With HSE06, we obtain for a sheet of PbSnI4 an electron affinity (EA) of 3.79 eV. Calculations on a sheet of WTiMoS6 (-1% uniaxial strain in its plane, at right angles to a shortest lattice vector) with optB86b-vdW yield an electron affinity (EA) of 5.92 eV. With LDA, we obtain for a free-standing 2D crystal of WSeTe (+2.25% uniaxial strain along the shortest lattice vector, other dimensions fixed) (remark: doubtful) an electron affinity (EA) of 4.19 eV. With PBE, we obtain for a free-standing 2D crystal of ordered In₀.₅Ga₀.₅S (in the unit cell of InGaSe₂) an electron affinity (EA) of 5.09 eV. Calculations on a sheet of HfSeTe (+4.8% biaxial strain in its plane) with r2SCAN (remark: doubtful) yield an electron affinity (EA) of 4.68 eV. With SCAN, we obtain for a free-standing 2D crystal of PbPS₃ an electron affinity (EA) of 4.10 eV. With PBEsol, we obtain for a free-standing 2D crystal of ordered Ge₀.₅Sn₀.₅Se₂ (in the unit cell of ZrSnSe₄) an electron affinity (EA) of 5.73 eV. Calculations on a sheet of Al2SeS with HSE06@PBE (remark: doubtful) yield an electron affinity (EA) of 3.75 eV.